First-principles data

Q: What does LAK on r2SCAN geometries give for an O atom (bonded to 1 In and 3 Zn; 3.50 Å from the defect) at interstitial H (charge +1; as a hydroxyl; nearest metals Zn at 2.4 Å, Zn at 2.4 Å, In at 2.5 Å, Ga at 2.6 Å and Ga at 2.9 Å) in a-InGaZnO4 cooled at a rate of 3 × 10¹² K/s (remark: such values missed their lab check; a learned potential made the glass; includes a lasting rearrangement of the glass; the sign means little, as η is near 1)?
A: The NQCC C_Q for ¹⁷O is -1.96 MHz.

Q: What does r2SCAN meta-GGA give for an O atom (bonded to 1 In, 1 Ga and 1 Zn; 2.76 Å from the defect) at an O vacancy (charge 0; the missing O was bonded to 2 In, 1 Ga and 1 Zn; nearest metals Ga at 1.7 Å, In at 2.0 Å, In at 2.2 Å, Zn at 2.2 Å and Zn at 3.1 Å) in a-InGaZnO (In:Ga:Zn = 2:1:1) (remark: such values missed their lab check; a learned potential made the glass; it may ionize in a larger cell)?
A: The NQCC C_Q for ¹⁷O is 5.13 MHz and the EFG tensor asymmetry is 0.71.

Task: estimate the HSE06 on r2SCAN geometries result for an O atom (bonded to 1 Ga and 3 Zn; 2.92 Å from the defect) at an O vacancy (charge 0; the missing O was bonded to 2 Ga and 1 Zn; nearest metals Ga at 1.4 Å, Ga at 1.6 Å, Zn at 1.7 Å, Ga at 3.1 Å and Ga at 3.5 Å) in a-InGaZnO (In:Ga:Zn = 1:1:4) (remark: such values missed their lab check; a learned potential made the glass).
Answer: NQCC C_Q for ¹⁷O -2.70 MHz

Task: estimate the LAK on r2SCAN geometries result for an O atom (bonded to 3 In and 1 Zn; 2.55 Å from the defect) at an O vacancy holding two H (charge 0; as two H on metals; the missing O was bonded to 2 In and 2 Ga; nearest metals Ga at 1.7 Å, Ga at 2.2 Å, In at 2.4 Å, In at 2.4 Å and Zn at 3.6 Å) in a-InGaZnO (In:Ga:Zn = 4:2:3) (remark: such values missed their lab check; a learned potential made the glass).
Answer: NQCC C_Q for ¹⁷O 2.40 MHz

Q: What does LAK on r2SCAN geometries give for an O atom (bonded to 1 In, 2 Ga and 1 Zn at 1.90 to 2.27 Å) in a-InGaZnO (In:Ga:Zn = 5:1:3) (defect-free, melt-quenched sample 2) (remark: such values missed their lab check; a learned potential made the glass)?
A: The NQCC C_Q for ¹⁷O is 2.98 MHz.

Q: What does LAK on r2SCAN geometries give for an O atom (bonded to 1 In and 3 Ga; 3.09 Å from the defect) at an O vacancy holding two H (charge +2; as one H on metal and a hydroxyl; the missing O was bonded to 1 In and 2 Ga; nearest metals Ga at 1.6 Å, Ga at 2.0 Å, In at 2.6 Å, Ga at 3.2 Å and Ga at 3.3 Å) in a-InGaZnO (In:Ga:Zn = 1:4:1) (remark: such values missed their lab check; a learned potential made the glass)?
A: The NQCC C_Q for ¹⁷O is -2.32 MHz.

Task: estimate the LAK on r2SCAN geometries result for an O atom (bonded to 2 In and 2 Zn at 1.93 to 2.22 Å) in a-InGaZnO (In:Ga:Zn = 1:1:2) (defect-free, melt-quenched sample 2) (remark: such values missed their lab check; a learned potential made the glass).
Answer: NQCC C_Q for ¹⁷O -1.41 MHz

Q: What does r2SCAN meta-GGA give for an O atom (bonded to 3 In and 1 Zn; 2.63 Å from the defect) at an O vacancy holding two H (charge +2; as one H on metal and a hydroxyl; the missing O was bonded to 3 In and 1 Zn; nearest metals Zn at 1.9 Å, In at 2.1 Å, In at 2.2 Å, In at 2.4 Å and In at 3.6 Å) in a-InGaZnO (In:Ga:Zn = 4:1:1) (remark: such values missed their lab check; a learned potential made the glass)?
A: The NQCC C_Q for ¹⁷O is 5.06 MHz and the EFG tensor asymmetry is 0.31.

Task: estimate the LAK on r2SCAN geometries result for an O atom (bonded to 2 In and 1 Zn; 3.39 Å from the defect) at interstitial H (charge +1; as a hydroxyl; nearest metals In at 2.6 Å, In at 2.7 Å, Zn at 2.7 Å, Zn at 2.8 Å and Zn at 3.0 Å) in a-InGaZnO (In:Ga:Zn = 2:1:2) (remark: such values missed their lab check; a learned potential made the glass).
Answer: NQCC C_Q for ¹⁷O 4.16 MHz

Q: What does HSE06 on r2SCAN geometries give for an O atom (bonded to 2 Ga and 1 Zn; 3.98 Å from the defect) at interstitial H (charge +1; as a hydroxyl; nearest metals Zn at 2.3 Å, Ga at 2.4 Å, Zn at 2.6 Å, Zn at 2.8 Å and Ga at 3.1 Å) in amorphous GaZnO_x (Ga/Zn = 2/1) (remark: such values missed their lab check; a learned potential made the glass)?
A: The NQCC C_Q for ¹⁷O is 5.75 MHz.

Task: estimate the LAK on r2SCAN geometries result for an O atom (bonded to 3 In and 1 Zn; 3.09 Å from the defect) at interstitial H (charge -1; as a hydroxyl; nearest metals In at 2.6 Å, Ga at 2.7 Å, In at 2.7 Å, In at 2.7 Å and In at 2.8 Å) in a-InGaZnO (In:Ga:Zn = 10:1:1) (remark: such values missed their lab check; a learned potential made the glass; it may ionize in a larger cell; metals trap two of the electrons, and in HSE06 such forms are almost never as stable as charge +1).
Answer: NQCC C_Q for ¹⁷O 4.37 MHz

Task: estimate the r2SCAN with semicore states result for an O atom (bonded to 1 In and 2 Ga at 1.85 to 2.05 Å) in a-InGaZnO (In:Ga:Zn = 2:2:1) (defect-free, melt-quenched sample 8) (remark: such values missed their lab check; a learned potential made the glass).
Answer: NQCC C_Q for ¹⁷O 4.73 MHz

Q: What does LAK on r2SCAN geometries give for an O atom (bonded to 3 In and 1 Ga; 3.13 Å from the defect) at interstitial H (charge +1; as a hydroxyl; nearest metals In at 2.6 Å, In at 2.6 Å, In at 2.9 Å, In at 3.2 Å and Ga at 3.4 Å) in amorphous InGaO_x (In/Ga = 2/1) (remark: such values missed their lab check; a learned potential made the glass)?
A: The NQCC C_Q for ¹⁷O is 2.28 MHz.

Task: estimate the HSE06 on r2SCAN geometries result for an O atom (bonded to 3 Ga; 2.40 Å from the defect) (the higher in coupling of 2 such) at an O vacancy holding two H (charge 0; as two H on metals; the missing O was bonded to 4 Ga; nearest metals Ga at 1.8 Å, Ga at 2.1 Å, Ga at 2.2 Å, Ga at 2.3 Å and Ga at 3.2 Å) in non-crystalline Ga2O3 (remark: such values missed their lab check; a learned potential made the glass).
Answer: NQCC C_Q for ¹⁷O 5.78 MHz

Task: estimate the LAK on r2SCAN geometries result for an O atom (bonded to 1 Ga and 3 Zn; 3.55 Å from the defect) at interstitial H (charge -1; as H on metal; nearest metals Zn at 1.7 Å, Zn at 1.9 Å, Zn at 2.3 Å, Zn at 2.8 Å and Zn at 3.0 Å) in amorphous GaZnO_x (Ga/Zn = 1/1) (remark: such values missed their lab check; a learned potential made the glass; usually not the lowest form at this charge; includes a lasting rearrangement of the glass).
Answer: NQCC C_Q for ¹⁷O -3.17 MHz